With r2SCAN+rVV10, we obtain for As6Nd2Sr3U (C2/m, #12) a distance to the next valence band of 0.16 eV.
With r2SCAN meta-GGA, we obtain for F4PbRbTl (I4mm, #107) a distance to the next valence band of 0.60 eV.
Calculations on C14H11N3O2 (P-1, #2) with r2SCAN+rVV10 yield a distance to the next valence band of 0.03 eV.
With r2SCAN meta-GGA, we obtain for ZnTa2(P2O7)3 (P21/c) a distance to the next valence band of 0.00 eV.